DFT results

With r²SCAN-D4//rev-vdW-DF2, we obtain for solid C3H6NSb (SMILES [CH3][Sb]([CH3])[C]#N) (molecular crystal, space group C2/c, 4 formula units per primitive cell) (remark: the same calculation in rev-vdW-DF2 missed its lab check on differences between like compounds) a static-lattice sublimation energy of 83.8 kJ mol⁻¹, a latent heat of sublimation at 298 K of 79.3 kJ mol⁻¹ and a D4 dispersion contribution to the static sublimation energy of 30.3 kJ mol⁻¹.

Calculations on an O atom (bonded to 2 Ga and 2 Zn at 1.84 to 2.20 Å) in amorphous Ga-Zn mixed oxide with a molar Ga-to-Zn ratio of 1:1 (defect-free, quenched sample 7) with r²SCAN with semicore states (remark: such values missed their lab check; a learned potential made the glass; the sign means little, as η is near 1) yield a nuclear quadrupole coupling constant C_Q of ¹⁷O of 2.85 MHz.